- BaIr2B2 in I4/mmm, tetragonal, (103) surface, Ir termination above B: r2SCAN meta-GGA Δz of surface Ir (positive away from the slab center) -0.43 Å
- RbBSe3 in P21/c, monoclinic, Sb_Se, Wyckoff 4e, fractional coordinates (0.44, 0.68, 0.68), defect formation energy minimized over allowed chemical potentials: r2SCAN+rVV10 with HSE06 band edges E_form at the VBM (q = +1) 1.04 eV, E_form at the VBM (q = 0) 1.52 eV, E_form at the VBM (q = -1) 2.44 eV
- Ba2Si in Pnma, orthorhombic, (101) surface, Ba termination above Si, from the bulk band edges: HSE06 hybrid DFT ionization potential 2.30 eV
- CuNb13O33 in C2/m, monoclinic, H_i, at the chemical potential limit most favorable to the defect: r2SCAN with HSE06 band edges (remark: By its imaginary polar vibration the perfect crystal would distort at 0 K, and these numbers are for the undistorted form) E_form at the VBM (q = +1) -1.06 eV, E_form at the VBM (q = 0) 0.92 eV, E_form at the VBM (q = -1) 3.00 eV
- CaRh2Ge2 in I4/mmm, tetragonal, (001) surface, a half-occupied layer of Ca termination above Ge: r2SCAN meta-GGA WF 2.23 eV
- zircon-type HfSiO4, N_O-H_i associate: HSE06 hybrid DFT (remark: N_O–H_i(+6) may not be converged; the host may rearrange around N_O–H_i(+6); shallow levels aren't counted) highest thermodynamically stable charge state 6 e
- UNi4Sn in F-43m, cubic, (111) surface, 3 Ni termination above U and, on the other side, Sn termination above Ni: r2SCAN meta-GGA average surface formation energy 1.56 J m-2, average isotropic surface stress (positive = tensile) 1.7 N/m
- Te in R-3, interstitial Li: HSE06 hybrid DFT (+1/0) CTL above the VBM 0.89 eV, (+1/0) CTL below the CBM 0.00 eV